* MgLi5P (P4/mmm): PET-OMat-S (machine-learned potential) single-crystal elastic constant C44 8.44 GPa, Poisson's ratio from the Hill-averaged bulk and shear moduli 0.278, longitudinal wave speed cL in a polycrystal 5.792 km s⁻¹, transverse elastic wave velocity in the polycrystal 3.212 km s⁻¹, elastic-constant Debye temperature TD 402.9 K
* fluorite-type PtGa2 (Fm-3m): PBEsol single-crystal elastic constant C44 28.62 GPa
* InGaAl2Se6 (R3): MACE-MPA-0+D3(BJ) (machine-learned potential) single-crystal elastic constant C44 19.69 GPa, Poisson's ratio from the Hill-averaged bulk and shear moduli 0.347, longitudinal wave speed cL in a polycrystal 4.408 km s⁻¹, transverse elastic wave velocity in the polycrystal 2.131 km s⁻¹, elastic-constant Debye temperature TD 256.1 K
* Zn3SeTe2 (P3m1): PET-OMat-S+D3(BJ) (machine-learned potential) single-crystal elastic constant C44 19.71 GPa, Poisson's ratio from the Hill-averaged bulk and shear moduli 0.311, longitudinal wave speed cL in a polycrystal 3.842 km s⁻¹, transverse elastic wave velocity in the polycrystal 2.013 km s⁻¹, elastic-constant Debye temperature TD 225.3 K
* Bi8Se9 (R-3m): SevenNet-l3i5+D3(BJ) (machine-learned potential) single-crystal elastic constant C44 21.00 GPa, Poisson's ratio from the Hill-averaged bulk and shear moduli 0.324
* FeCo3Ni3Ge (P4mm): PET-OMat-S (machine-learned potential) single-crystal elastic constant C44 116.1 GPa
* ZrWMo4N6 (P3m1): PET-MAD-S 1.6 (machine-learned potential) single-crystal elastic constant C44 235.4 GPa, Poisson's ratio from the Hill-averaged bulk and shear moduli 0.257, longitudinal wave speed cL in a polycrystal 7.267 km s⁻¹, transverse elastic wave velocity in the polycrystal 4.158 km s⁻¹, elastic-constant Debye temperature TD 630.8 K
* Ba2ZrTiO6 (P4mm): SevenNet-0 (machine-learned potential) single-crystal elastic constant C44 80.71 GPa, Poisson's ratio from the Hill-averaged bulk and shear moduli 0.251, longitudinal wave speed cL in a polycrystal 6.368 km s⁻¹, transverse elastic wave velocity in the polycrystal 3.673 km s⁻¹, elastic-constant Debye temperature TD 498.2 K
* Zr4CdAlC2 (P-6m2): MACE-MPA-0 (machine-learned potential) single-crystal elastic constant C44 52.34 GPa
* CaSn2Pb (P4/mmm): PET-OMat-S (machine-learned potential) single-crystal elastic constant C44 19.82 GPa, Poisson's ratio from the Hill-averaged bulk and shear moduli 0.303, longitudinal wave speed cL in a polycrystal 3.077 km s⁻¹, transverse elastic wave velocity in the polycrystal 1.635 km s⁻¹, elastic-constant Debye temperature TD 178.6 K
* SnGeS2 (R-3m): SevenNet-l3i5 (machine-learned potential) single-crystal elastic constant C44 43.84 GPa
* cuprite Cu2O: PBEsol single-crystal elastic constant C44 4.70 GPa; vs observed: C44 13.6 GPa (cuprite, 293 K)
* In2GaSb3 (P3m1): PET-MAD-S 1.6 (machine-learned potential) single-crystal elastic constant C44 21.00 GPa
* CrFeNi2P2 (P-62m): PET-OMat-S (machine-learned potential) single-crystal elastic constant C44 94.09 GPa
* Cd4HgSe5 (R3m): Stillinger-Weber (force field) single-crystal elastic constant C44 25.83 GPa
* LiInSn2O6 (R3): SevenNet-0 (machine-learned potential) single-crystal elastic constant C44 43.40 GPa, Poisson's ratio from the Hill-averaged bulk and shear moduli 0.302, longitudinal wave speed cL in a polycrystal 5.453 km s⁻¹, transverse elastic wave velocity in the polycrystal 2.902 km s⁻¹, elastic-constant Debye temperature TD 416.8 K